Computed values

r²SCAN gives Al₂GaBAs₄ (space group Pm) a lattice constant a of 6.350 Å, a lattice constant b of 3.825 Å and a lattice constant c of 6.726 Å.

r²SCAN predicts that a (11-20) film of AuPd (approximately 7 Å thick, {110} in cubic notation) has a work function of 4.89 eV.